Computed values

## the reactant complex of the gas-phase oxidative addition RhCl(CO)2 + N2H4 → Rh(NH2)2Cl(CO)2, singlet
ωB97M-V//ωB97X-D3(BJ) results
remark: not checked against measurements
enthalpy at 298 K relative to the separated reactants: -159.7 kJ/mol

## encounter complex of PtCl2(CO) and H2O en route to the oxidative-addition product PtH(OH)Cl2(CO) in the gas phase, singlet state
PW6B95-D3(BJ)//ωB97X-D3(BJ) results
remark: not checked against measurements
enthalpy at 298 K relative to the separated reactants: -127.3 kJ/mol

## gas-phase TaBr5 + AlH3 ligand-exchange product complex before dissociation into TaHBr4 and AlH2Br, singlet state
PW6B95-D3(BJ)//ωB97X-D3(BJ) results
remark: not checked against measurements
enthalpy at 298 K relative to the separated reactants: -165.6 kJ/mol

## reactant complex of the gas-phase ligand exchange CuI + SiH3N(CH3)2 → Cu(N(CH3)2) + SiH3I, singlet state
PW6B95-D3(BJ)//ωB97X-D3(BJ) results
remark: not checked against measurements
enthalpy at 298 K relative to the separated reactants: -132.7 kJ/mol

## product complex of the gas-phase silylation Rh(C2H4)2(acac) + Si2H6 → Rh(C2H4)2(SiH3) + SiH3OC(CH3)(CHC(CH3)(O)), singlet; acac: acetylacetonate
r2SCAN-D4//ωB97X-D3(BJ) results
remark: not checked against measurements
enthalpy at 298 K relative to the separated reactants: -118.2 kJ/mol

## intermediate in the gas-phase ligand metathesis SnCl2 + AlH3 → SnHCl + AlH2Cl, singlet state, old and new bonds both present
PW6B95-D3(BJ)//ωB97X-D3(BJ) results
remark: not checked against measurements
enthalpy at 298 K relative to the separated reactants: -135.1 kJ/mol

## reactant complex of the gas-phase reaction Hf(CH3O)3Cp + B(OH)(OSiH3)2 → Hf(OB(OSiH3)2)(CH3O)2Cp + CH3OH, singlet; second reactant: a molecular model of boron's hydroxyl; surface modeled: silica
r2SCAN-D4//ωB97X-D3(BJ) results
remark: not checked against measurements
enthalpy at 298 K relative to the separated reactants: -76.0 kJ/mol

## intermediate in the gas-phase formation of NiHI(CO)3 from Ni(CO)3 and HI via oxidative addition, singlet state, old and new bonds both present
ωB97M-V//ωB97X-D3(BJ) results
remark: not checked against measurements
enthalpy at 298 K relative to the separated reactants: -20.8 kJ/mol

## the reactant complex of the gas-phase reaction Al(CH3CH(CH3)O)(CH3)2 + B(OH)(OSiH3)2 → Al(OB(OSiH3)2)(CH3)2 + CH3CH(CH3)OH, singlet; second reactant: a molecular model of boron's hydroxyl; surface modeled: silica
r2SCAN-D4//ωB97X-D3(BJ) results
remark: not checked against measurements
enthalpy at 298 K relative to the separated reactants: -122.2 kJ/mol

## encounter complex of W(CO)5 and Si2H6 en route to the oxidative-addition product W(SiH3)2(CO)5 in the gas phase, singlet state
ωB97M-V//ωB97X-D3(BJ) results
remark: not checked against measurements
enthalpy at 298 K relative to the separated reactants: -102.7 kJ/mol

## gas-phase MoO2Br2 + AlH(CH3)2 ligand-exchange product complex before dissociation into MoH(O)2Br and Al(CH3)2Br, singlet state
PW6B95-D3(BJ)//ωB97X-D3(BJ) results
remark: not checked against measurements
enthalpy at 298 K relative to the separated reactants: -159.0 kJ/mol

## reactant complex of the gas-phase ligand exchange Pt(MeCp)(CH3)3 + AlH3 → PtH(CH3)3 + AlH2(MeCp), singlet state
r2SCAN-D4//ωB97X-D3(BJ) results
remark: not checked against measurements
enthalpy at 298 K relative to the separated reactants: -30.2 kJ/mol